First-principles data

Task: estimate the ωB97M-V//ωB97X-D3(BJ) result for the gas-phase dissociation Ge(OH)(dmamp)⁺ → Ge(dmamp) + OH⁺ (dmamp: 1-dimethylamino-2-methyl-2-propoxo) (remark: not checked against measurements).
Answer: reaction energy for dissociation at 0 K 9.87 eV

Q: What does ωB97M-V//ωB97X-D3(BJ) give for the gas-phase dissociation TaF4(NHtBu)⁺ → TaF3(NHtBu)⁺ + F (remark: not checked against measurements; the ion is at best metastable)?
A: The reaction energy for dissociation at 0 K is 3.31 eV.

Task: estimate the ωB97M-V//ωB97X-D3(BJ) result for MoCl2(CO)3⁺ → MoCl2(CO)2⁺ + CO (gas phase) (remark: not checked against measurements; far from the other functionals).
Answer: reaction energy for dissociation at 0 K 1.05 eV

Q: What does ωB97M-V//ωB97X-D3(BJ) give for the gas-phase dissociation GeMe(vinyl)⁺ → GeMe + C2H3⁺ (remark: not checked against measurements)?
A: The reaction energy for dissociation at 0 K is 3.80 eV.